{"compound": "Pt2YSrAs2", "space_group": "P6_3/mmc, No. 194", "method": "r2SCAN meta-GGA", "number of electrons in occupied 4p states per As atom": 4.0, "centroid of the occupied As 4p PDOS (E_F = 0) [eV]": -3.42}
{"compound": "YLa6Te8", "space_group": "Fm-3m, No. 225", "method": "r2SCAN+rVV10", "number of electrons in occupied 5p states per Te atom": 4.4, "centroid of the occupied Te 5p PDOS (E_F = 0) [eV]": -3.76}
{"compound": "Mg2FeSbO6", "space_group": "R3", "method": "r2SCAN+U", "number of electrons in occupied 2p states per O atom": 5.2, "O 2p-band center vs. VBM (occupied states) [eV]": -2.29}
{"compound": "FeAg3Cl2F6", "space_group": "C2/m, No. 12", "method": "r2SCAN+U", "number of electrons in occupied 2p states per F atom": 5.7, "centroid of the occupied F 2p PDOS (E_F = 0) [eV]": -3.48}
{"compound": "Pd2BaSb", "space_group": "Pmmn, No. 59", "method": "r2SCAN+rVV10", "number of electrons in occupied 5p states per Sb atom": 3.9, "centroid of the occupied Sb 5p PDOS (E_F = 0) [eV]": -3.26}
{"compound": "Mg2Ni2RhZn5", "space_group": "P4/mbm", "method": "r2SCAN meta-GGA", "number of electrons in occupied 3d states per Ni atom": 9.1, "centroid of the occupied Ni 3d PDOS (E_F = 0) [eV]": -1.83, "number of electrons in occupied 4d states per Rh atom": 8.8, "centroid of the occupied Rh 4d PDOS (E_F = 0) [eV]": -2.23, "number of electrons in occupied 3d states per Zn atom": 10, "centroid of the occupied Zn 3d PDOS (E_F = 0) [eV]": -7.53}
{"compound": "SnAg2Sr5", "space_group": "I4/mcm, No. 140", "method": "r2SCAN meta-GGA", "number of electrons in occupied 4d states per Ag atom": 9.9, "centroid of the occupied Ag 4d PDOS (E_F = 0) [eV]": -4.98, "number of electrons in occupied 5s states per Sn atom": 1.8, "centroid of the occupied Sn 5s PDOS (E_F = 0) [eV]": -6.91, "number of electrons in occupied 5p states per Sn atom": 4.4, "centroid of the occupied Sn 5p PDOS (E_F = 0) [eV]": -1.46}
{"compound": "InNb2Hf", "space_group": "P4/mmm, No. 123", "method": "r2SCAN meta-GGA", "number of electrons in occupied 5d states per Hf atom": 3.0, "centroid of the occupied Hf 5d PDOS (E_F = 0) [eV]": -1.82, "number of electrons in occupied 4d states per Nb atom": 4.3, "centroid of the occupied Nb 4d PDOS (E_F = 0) [eV]": -1.64, "number of electrons in occupied 5s states per In atom": 1.0, "centroid of the occupied In 5s PDOS (E_F = 0) [eV]": -6.57}
{"compound": "Rb3La2InO6", "space_group": "C2/m", "method": "r2SCAN meta-GGA", "number of electrons in occupied 5s states per In atom": 0.6, "In 5s-band center vs. VBM (occupied states) [eV]": -4.03, "number of electrons in occupied 5p states per In atom": 0.7, "In 5p-band center vs. VBM (occupied states) [eV]": -2.14, "number of electrons in occupied 2p states per O atom": 5.0, "O 2p-band center vs. VBM (occupied states) [eV]": -0.97}
{"compound": "C10H8BrN3O2", "space_group": "P-1", "method": "r2SCAN+rVV10", "number of electrons in occupied 2p states per N atom": 2.9, "N 2p-band center vs. VBM (occupied states) [eV]": -5.56, "number of electrons in occupied 4p states per Br atom": 4.9, "Br 4p-band center vs. VBM (occupied states) [eV]": -2.56}
{"compound": "Co25Al4", "space_group": "I-43m", "method": "r2SCAN meta-GGA", "number of electrons in occupied 3d states per Co atom": 7.8, "centroid of the occupied Co 3d PDOS (E_F = 0) [eV]": -2.90, "number of electrons in occupied 3p states per Al atom": 2.7, "centroid of the occupied Al 3p PDOS (E_F = 0) [eV]": -4.41}
{"compound": "Zn3WTi4", "space_group": "P4/mmm, No. 123", "method": "r2SCAN meta-GGA", "number of electrons in occupied 3d states per Ti atom": 3.1, "centroid of the occupied Ti 3d PDOS (E_F = 0) [eV]": -1.48, "number of electrons in occupied 5d states per W atom": 5.2, "centroid of the occupied W 5d PDOS (E_F = 0) [eV]": -1.81, "number of electrons in occupied 3d states per Zn atom": 9.9, "centroid of the occupied Zn 3d PDOS (E_F = 0) [eV]": -7.23}
{"compound": "In3Pt12Mg", "space_group": "P4/mmm, No. 123", "method": "r2SCAN meta-GGA", "number of electrons in occupied 5d states per Pt atom": 9.0, "centroid of the occupied Pt 5d PDOS (E_F = 0) [eV]": -3.16, "number of electrons in occupied 5s states per In atom": 1.2, "centroid of the occupied In 5s PDOS (E_F = 0) [eV]": -6.35, "number of electrons in occupied 5p states per In atom": 2.1, "centroid of the occupied In 5p PDOS (E_F = 0) [eV]": -4.74}
{"compound": "Cu2Gd", "space_group": "Imma, No. 74", "method": "r2SCAN meta-GGA", "number of electrons in occupied 5d states per Gd atom": 2.4, "centroid of the occupied Gd 5d PDOS (E_F = 0) [eV]": -2.38, "number of electrons in occupied 4f states per Gd atom": 7.0, "centroid of the occupied Gd 4f PDOS (E_F = 0) [eV]": -5.39, "number of electrons in occupied 3d states per Cu atom": 9.7, "centroid of the occupied Cu 3d PDOS (E_F = 0) [eV]": -3.21}
{"compound": "MgTeO3·6H2O", "space_group": "R3, No. 146", "method": "r2SCAN+rVV10", "number of electrons in occupied 2p states per O atom": 5.1, "O 2p-band center vs. VBM (occupied states) [eV]": -3.15}
{"compound": "PdCs5As2", "space_group": "P6_3/mmc, No. 194", "method": "r2SCAN+rVV10", "number of electrons in occupied 4p states per As atom": 4.5, "centroid of the occupied As 4p PDOS (E_F = 0) [eV]": -1.24}
{"compound": "GaZnPd2La", "space_group": "I-4m2, No. 119", "method": "r2SCAN meta-GGA", "number of electrons in occupied 5d states per La atom": 2.0, "centroid of the occupied La 5d PDOS (E_F = 0) [eV]": -2.41, "number of electrons in occupied 4f states per La atom": 0.2, "centroid of the occupied La 4f PDOS (E_F = 0) [eV]": -1.86, "number of electrons in occupied 4d states per Pd atom": 9.3, "centroid of the occupied Pd 4d PDOS (E_F = 0) [eV]": -3.40}
{"compound": "AuSr3", "space_group": "P4/mmm, No. 123", "method": "r2SCAN meta-GGA", "number of electrons in occupied 5d states per Au atom": 9.9, "centroid of the occupied Au 5d PDOS (E_F = 0) [eV]": -4.56}
{"compound": "C12H9MnO3S", "space_group": "P2_1/m, No. 11", "method": "r2SCAN+rVV10", "number of electrons in occupied 2p states per O atom": 4.4, "O 2p-band center vs. VBM (occupied states) [eV]": -6.72, "number of electrons in occupied 3p states per S atom": 3.7, "S 3p-band center vs. VBM (occupied states) [eV]": -4.32}
{"compound": "Al5Ga4Cs3", "space_group": "I-4m2, No. 119", "method": "r2SCAN meta-GGA", "number of electrons in occupied 5p states per Cs atom": 5.9, "Cs 5p-band center vs. VBM (occupied states) [eV]": -9.92, "number of electrons in occupied 4s states per Ga atom": 1.1, "Ga 4s-band center vs. VBM (occupied states) [eV]": -6.08, "number of electrons in occupied 4p states per Ga atom": 2.3, "Ga 4p-band center vs. VBM (occupied states) [eV]": -2.61}
{"compound": "Bi3SiS6", "space_group": "Cmc2_1, No. 36", "method": "r2SCAN+rVV10", "number of electrons in occupied 6s states per Bi atom": 2.0, "centroid of the occupied Bi 6s PDOS (E_F = 0) [eV]": -11.66, "number of electrons in occupied 6p states per Bi atom": 2.2, "number of electrons in occupied 3p states per Si atom": 2.2, "number of electrons in occupied 3p states per S atom": 4.6, "centroid of the occupied S 3p PDOS (E_F = 0) [eV]": -4.24}
{"compound": "AuAsTe2", "space_group": "P4/mmm, No. 123", "method": "r2SCAN+rVV10", "number of electrons in occupied 5d states per Au atom": 9.6, "centroid of the occupied Au 5d PDOS (E_F = 0) [eV]": -4.53, "number of electrons in occupied 4s states per As atom": 1.9, "centroid of the occupied As 4s PDOS (E_F = 0) [eV]": -10.90, "number of electrons in occupied 4p states per As atom": 3.3, "centroid of the occupied As 4p PDOS (E_F = 0) [eV]": -3.73}
{"compound": "AuEu", "space_group": "Pnma, No. 62", "method": "r2SCAN meta-GGA", "number of electrons in occupied 5d states per Eu atom": 1.6, "centroid of the occupied Eu 5d PDOS (E_F = 0) [eV]": -2.70, "number of electrons in occupied 4f states per Eu atom": 6.9, "centroid of the occupied Eu 4f PDOS (E_F = 0) [eV]": -0.39, "number of electrons in occupied 5d states per Au atom": 9.6, "centroid of the occupied Au 5d PDOS (E_F = 0) [eV]": -4.84}
{"compound": "C12H14N8S2", "space_group": "C2/c, No. 15", "method": "r2SCAN+rVV10", "number of electrons in occupied 2p states per C atom": 2.8, "C 2p-band center vs. VBM (occupied states) [eV]": -5.00, "number of electrons in occupied 1s states per H atom": 0.7, "H 1s-band center vs. VBM (occupied states) [eV]": -5.55, "number of electrons in occupied 2p states per N atom": 3.1, "N 2p-band center vs. VBM (occupied states) [eV]": -4.53}
{"compound": "NiCoSi", "space_group": "Pnma, No. 62", "method": "r2SCAN meta-GGA", "number of electrons in occupied 3d states per Co atom": 8.0, "centroid of the occupied Co 3d PDOS (E_F = 0) [eV]": -2.01, "number of electrons in occupied 3d states per Ni atom": 8.9, "centroid of the occupied Ni 3d PDOS (E_F = 0) [eV]": -2.07, "number of electrons in occupied 3p states per Si atom": 3.0, "centroid of the occupied Si 3p PDOS (E_F = 0) [eV]": -4.91}
{"compound": "PuTh2Na3N6", "space_group": "C2/m, No. 12", "method": "r2SCAN meta-GGA", "number of electrons in occupied 6d states per Th atom": 1.8, "Th 6d-band center vs. VBM (occupied states) [eV]": -2.50, "number of electrons in occupied 5f states per Th atom": 0.7, "Th 5f-band center vs. VBM (occupied states) [eV]": -1.48, "number of electrons in occupied 6d states per Pu atom": 1.9, "Pu 6d-band center vs. VBM (occupied states) [eV]": -2.91}
{"compound": "Pd2YGe2", "space_group": "P4/nmm, No. 129", "method": "r2SCAN meta-GGA", "number of electrons in occupied 4p states per Ge atom": 2.9, "centroid of the occupied Ge 4p PDOS (E_F = 0) [eV]": -3.50}
{"compound": "Pb2NaKF6", "space_group": "P2_1/c, No. 14", "method": "r2SCAN meta-GGA", "number of electrons in occupied 3p states per K atom": 6.0, "K 3p-band center vs. VBM (occupied states) [eV]": -11.40, "number of electrons in occupied 6s states per Pb atom": 1.8, "Pb 6s-band center vs. VBM (occupied states) [eV]": -4.99, "number of electrons in occupied 6p states per Pb atom": 0.7, "Pb 6p-band center vs. VBM (occupied states) [eV]": -3.36}
{"compound": "Na2Y2NpSe6", "space_group": "C2/m", "method": "r2SCAN+rVV10", "number of electrons in occupied 4d states per Y atom": 1.8, "number of electrons in occupied 6d states per Np atom": 2.3, "number of electrons in occupied 5f states per Np atom": 3.9, "Np 5f-band center vs. VBM (occupied states) [eV]": -0.47, "number of electrons in occupied 4p states per Se atom": 4.7, "Se 4p-band center vs. VBM (occupied states) [eV]": -1.56}
{"compound": "Y2Sc3In4", "space_group": "Pnma", "method": "r2SCAN meta-GGA", "number of electrons in occupied 4d states per Y atom": 1.9, "centroid of the occupied Y 4d PDOS (E_F = 0) [eV]": -1.48, "number of electrons in occupied 3d states per Sc atom": 1.7, "centroid of the occupied Sc 3d PDOS (E_F = 0) [eV]": -1.13, "number of electrons in occupied 5s states per In atom": 1.2, "centroid of the occupied In 5s PDOS (E_F = 0) [eV]": -5.57}
{"compound": "LiSiON", "space_group": "Pca2_1, No. 29", "method": "r2SCAN meta-GGA", "number of electrons in occupied 3p states per Si atom": 1.1, "Si 3p-band center vs. VBM (occupied states) [eV]": -4.21, "number of electrons in occupied 2p states per O atom": 5.3, "O 2p-band center vs. VBM (occupied states) [eV]": -2.12, "number of electrons in occupied 2p states per N atom": 4.6, "N 2p-band center vs. VBM (occupied states) [eV]": -3.14}
{"compound": "HgMgS2", "space_group": "Pna2_1, No. 33", "method": "r2SCAN meta-GGA", "number of electrons in occupied 5d states per Hg atom": 10, "Hg 5d-band center vs. VBM (occupied states) [eV]": -5.83, "number of electrons in occupied 3p states per S atom": 5.3, "S 3p-band center vs. VBM (occupied states) [eV]": -1.87}